rhombohedral FeNi (space group R-3m, rhombohedral); PBE; density of states within about 0.2 eV of the Fermi energy: 0.890 states/eV per atom; ⟨vF⟩: 3.509 10⁵ m/s; spin polarization near the Fermi level: -49.00 %; maximum local spin moment: 2.457 Bohr magnetons [experimental value: Fe0.5Ni0.5 (alloy, Fm-3m): ordered moment = 2.6 μB (for Fe, neutron diffraction and magnetometry)]
orthorhombic MoSb2 (space group Pnnm, orthorhombic); PBEsol; density of states within about 0.2 eV of the Fermi energy: 0.797 states/eV per atom
cubic RbW2O6 (space group Fm-3m, cubic), (001) plane strained biaxially by +3%; vdW-DF-cx; density of states within about 0.2 eV of the Fermi energy: 0.158 states/eV per atom; E_strain: 39.71 meV atom⁻¹; mean in-plane stress (negative in compression): 14.99 GPa
MnGa2SiO6 (space group P-6m2); PBEsol; density of states within about 0.2 eV of the Fermi energy: 0.171 states/eV per atom; spin polarization near the Fermi level: 2.27 %; maximum local spin moment: 3.811 Bohr magnetons
hexagonal Cr2SbTe (space group P-6m2, hexagonal), (0001) plane strained biaxially by -1.2%; r²SCAN; density of states within about 0.2 eV of the Fermi energy: 0.295 states/eV per atom; ⟨vF⟩: 4.427 10⁵ m/s; spin polarization near the Fermi level: 93.19 %; maximum local spin moment: 3.654 Bohr magnetons; E_strain: 2.446 meV atom⁻¹; mean in-plane stress (negative in compression): -1.465 GPa
hexagonal CdTe (cadmium(II) telluride) (space group P6_3/mmc, hexagonal), at the lattice parameters of MnTe; PBE (remark: doubtful); density of states within about 0.2 eV of the Fermi energy: 0.194 states/eV per atom
trigonal PdReS2Se2 (space group P3m1, trigonal); rev-vdW-DF2; density of states within about 0.2 eV of the Fermi energy: 0.586 states/eV per atom; spin polarization near the Fermi level: 67.00 %; maximum local spin moment: 0.743 Bohr magnetons
hexagonal Ti6InPb (space group P-6m2, hexagonal), (11-20) plane strained biaxially by -3%; LDA; density of states within about 0.2 eV of the Fermi energy: 1.071 states/eV per atom; E_strain: 15.24 meV atom⁻¹; mean in-plane stress (negative in compression): -2.635 GPa
CoAgCu (space group Imm2), at 3 GPa; LDA; density of states within about 0.2 eV of the Fermi energy: 1.419 states/eV per atom; ⟨vF⟩: 2.183 10⁵ m/s; spin polarization near the Fermi level: -75.98 %; maximum local spin moment: 1.457 Bohr magnetons
orthorhombic VW3 (space group Cmmm, orthorhombic), (001) plane strained biaxially by +1%; PBE+SOC; density of states within about 0.2 eV of the Fermi energy: 0.463 states/eV per atom
NaLiGa8 (space group C2/m); LDA; density of states within about 0.2 eV of the Fermi energy: 0.208 states/eV per atom
CuPt-ordered Ga2AsSb, (0001) plane strained biaxially by -2.25%; PBEsol (remark: doubtful: the average over energy may be far from the value at the Fermi level itself, and can even change the other way); density of states within about 0.2 eV of the Fermi energy: 0.028 states/eV per atom
Re3Al (space group Cmcm); PBEsol; density of states within about 0.2 eV of the Fermi energy: 0.684 states/eV per atom
tetragonal TiNbN2 (space group P4/mmm, tetragonal), (001) plane strained biaxially by -1.6%; r2SCAN+rVV10; density of states within about 0.2 eV of the Fermi energy: 0.431 states/eV per atom; ⟨vF⟩: 8.109 10⁵ m/s
hexagonal CaCdPb (space group P-62m, hexagonal); PBE+D3(BJ); density of states within about 0.2 eV of the Fermi energy: 0.199 states/eV per atom
rhombohedral PbZrTe3 (space group R3m, rhombohedral); LDA; density of states within about 0.2 eV of the Fermi energy: 0.290 states/eV per atom